At the DFT-r2SCAN level, NbGaSr2O6 (I4/m) shows a formation energy per atom of -2.98 eV per atom.
According to DFT-r2SCAN, TlLuF4 (I4/mcm) has a formation energy per atom of -3.52 eV per atom.
According to r2SCAN+rVV10, BaHgSe2 (C2/m) has a formation energy per atom of -1.25 eV per atom.
At the r2SCAN+rVV10 level, tantalum monoarsenide (TaAs) (I41md) shows a formation energy per atom of -0.66 eV per atom.
At the r2SCAN+rVV10 level, K2CuBi (Cmcm) shows a formation energy per atom of -0.29 eV per atom.
At the DFT-r2SCAN level, RbSb2O3Br (Fmm2) shows a formation energy per atom of -1.56 eV per atom.
According to DFT-PBE, Eu3Pt4In2 (C2/c) has a formation energy per atom of -0.84 eV per atom.
At the DFT-r2SCAN level, scandium orthoniobate (ScNbO4) (Pnc2) (non-spin-polarized) shows a formation energy per atom of -3.35 eV per atom.
At the DFT-PBE level, Ti5Nb2In2B10 (P3m1) shows a formation energy per atom of -0.84 eV per atom.
At the DFT-HSE06 level, RbAu3S2 (P-3m1) shows a formation energy per atom of -0.53 eV per atom.
At the r2SCAN+rVV10 level, lead dihydroxide (Pb(OH)2) (Cmc21) shows a formation energy per atom of -1.12 eV per atom. Experiment gives Pb(OH)2 (phase not stated) a formation enthalpy of -515.9 kJ/mol, or -1.069 eV/atom (298 K).
At the DFT-r2SCAN level, PtPdSe2 (P42/m) shows a formation energy per atom of -0.39 eV per atom.
At the DFT-PBE level, Si4B2O9F4 (P1) shows a formation energy per atom of -2.77 eV per atom.
According to DFT-HSE06, double perovskite InSr2SbO6 has a formation energy per atom of -2.22 eV per atom.
At the DFT-r2SCAN level, KAuO2 (C2/c) shows a formation energy per atom of -0.89 eV per atom.
According to r2SCAN+U, FeY2K2O5 (P1) has a formation energy per atom of -2.74 eV per atom.
According to DFT-r2SCAN, MgCa2Sb2 (P4/mbm) (non-spin-polarized) has a formation energy per atom of -0.83 eV per atom.
At the r2SCAN+D4 level, XeO2F2 (Fmm2) shows a formation energy per atom of 0.11 eV per atom.
According to r2SCAN+rVV10, PtK4Se5 (Pmm2) (non-spin-polarized) has a formation energy per atom of -0.98 eV per atom.
At the r2SCAN+U level, Mn3Be10O16 (P2/m) shows a formation energy per atom of -2.59 eV per atom.
At the r2SCAN+rVV10 level, PtRb2Te2 (Immm) shows a formation energy per atom of -0.94 eV per atom.
According to DFT-r2SCAN, B2 InRh has a formation energy per atom of -0.52 eV per atom.
According to DFT-r2SCAN, La2CoAgSb4 (P4/nmm) has a formation energy per atom of -0.79 eV per atom.
At the r2SCAN+rVV10 level, AlSeCl7 (P1) shows a formation energy per atom of -1.12 eV per atom.